Simulation summary

r²SCAN run on In2Al2AsSb3 (Imm2), P = 0.5 GPa finished: longest center-to-vertex distance in the Sb coordination polyhedron = 3.043 Å, (V − V0)/V0 = -1.020 %
r²SCAN run on AuSn8Sb (C222), P = 8 GPa finished: longest center-to-vertex distance in the Sb coordination polyhedron = 3.086 Å, (V − V0)/V0 = -10.98 %
GGA-PBE run on In4P2AsSb (Pmm2), uniaxial strain ε = +1.5% along [010] finished: longest center-to-vertex distance in the Sb coordination polyhedron = 2.819 Å, average strain perpendicular to the loading direction = -0.428 %
r²SCAN run on Ge2Sb2Se2Te3 (Cm), uniaxial strain ε = +1.5% along [100] finished: longest center-to-vertex distance in the Sb coordination polyhedron = 3.344 Å, average strain perpendicular to the loading direction = -0.123 %
GGA-PBEsol run on Ni3Sn2Sb2 (C2/m), +1% biaxial strain parallel to (100) finished: longest center-to-vertex distance in the Sb coordination polyhedron = 2.679 Å, strain perpendicular to the (100) plane = -1.019 %
r²SCAN run on stibiocolumbite (SbNbO4), -0.5% biaxial strain parallel to (001) finished: longest center-to-vertex distance in the Sb coordination polyhedron = 2.500 Å
GGA-PBEsol run on GeSb2Se2Te2 (Imm2) finished: longest center-to-vertex distance in the Sb coordination polyhedron = 3.189 Å
GGA-PBEsol run on Ga5As4Sb (Cm), uniaxial strain ε = +3% along [010] finished: longest center-to-vertex distance in the Sb coordination polyhedron = 2.626 Å, average strain perpendicular to the loading direction = -0.697 %
GGA-PBE run on Al2B2N3Sb (Amm2), P = 8 GPa finished: longest center-to-vertex distance in the Sb coordination polyhedron = 2.892 Å, (V − V0)/V0 = -9.133 %
r2SCAN+D3(BJ) run on Sb4S3Se3 (P21/m), +0.5% biaxial strain parallel to (001) finished: longest center-to-vertex distance in the Sb coordination polyhedron = 3.481 Å, strain perpendicular to the (001) plane = -0.460 %
GGA-PBE run on Ga4PAs2Sb (Amm2) finished: longest center-to-vertex distance in the Sb coordination polyhedron = 2.623 Å
PBE+D3(BJ) run on BiSbNb2Cl16 (C2), uniaxial strain ε = +3% along [010] finished: longest center-to-vertex distance in the Sb coordination polyhedron = 2.378 Å, average strain perpendicular to the loading direction = -0.963 %
GGA-PBEsol run on BiSbSTe2 (Pm), +1.5% biaxial strain in the (001) plane finished: longest center-to-vertex distance in the Sb coordination polyhedron = 2.756 Å, strain perpendicular to the (001) plane = -1.950 %
PBE+D3(BJ) run on LaSbN2I2 (Pmm2), P = 2 GPa finished: longest center-to-vertex distance in the Sb coordination polyhedron = 2.203 Å, (V − V0)/V0 = -5.558 %
GGA-PBEsol run on Hg3Sb (Pmmm) finished: longest center-to-vertex distance in the Sb coordination polyhedron = 3.264 Å
GGA-PBE run on Al4P2AsSb (Cm), -1.5% uniaxial strain along [010] finished: longest center-to-vertex distance in the Sb coordination polyhedron = 2.657 Å, average strain perpendicular to the loading direction = 0.359 %